| Compound | Space group | Theory | net magnetization [μ_B/atom] |
|---|---|---|---|
| Ca6N2P | C2/m, No. 12 | r2SCAN | 0.1 |